Computed values

compound	space group	case	method	remark	surface energy [J/m2]
NbV4W5	P4/mmm	(110) surface, 4.4 Å film	DFT (LDA)	doubtful: it includes the strain energy of another functional's geometry	3.4
Hf3Mn4Ta	P4/mmm, no. 123	(110)-oriented surface, 8.7 Å film	PET-OMat-S (machine-learned potential)	-	2.0
Al5Sc6Zn	Cmmm, no. 65	(010)-oriented surface, 7.1 Å film	MACE-MPA-0 (machine-learned potential)	-	1.3
Ti2V3C4	C2/m	(001) surface, 6.3 Å film	DFT (PBEsol)	-	2.5
Nb5Ni	Cmmm	(010) surface, 13.2 Å film	DFT (PBEsol)	-	2.6
LiN3	R-3m	(11-20) surface, 6.5 Å film	DFT (PBEsol)	-	0.1
AgF	P6_3/mmc, no. 194	(10-10)-oriented surface, 5.3 Å film	DFT (r2SCAN)	doubtful: the cell's symmetry or starting geometry may have kept it from a lower structure	0.4
Ru2V3	P4/mmm, no. 123	(110)-oriented surface, 4.2 Å film	DFT (PBEsol)	-	2.8